First-principles data

We ran r2SCAN + harmonic transition-state theory on H hopping between interstitial positions in Au (Fm-3m, No. 225) (over-barrier hopping only) (remark: this method missed its lab check on activation energies) and found that its diffusion isotope effect DD/DH (T = 100 °C) is 0.69, its diffusion isotope effect DD/DH (T = 400 °C) is 0.71 and its diffusion isotope effect DD/DH (T = 800 °C) is 0.71.

We ran r²SCAN on a Zn atom (neighbours O at 1.86, 1.87 and 1.92 Å; nearest metal Zn at 3.08 Å; 2.21 Å from the defect) at an O vacancy (charge +2; the missing O was bonded to 1 In, 1 Ga and 1 Zn; nearest metals In at 2.1 Å, Zn at 2.2 Å, Ga at 2.4 Å, Zn at 2.9 Å and Zn at 3.0 Å) in non-crystalline InGaZnO4 (remark: such values missed their lab check; a learned potential made the glass) and found that its zinc-67 quadrupolar coupling C_Q is 57.5 MHz and its EFG asymmetry parameter η is 0.36.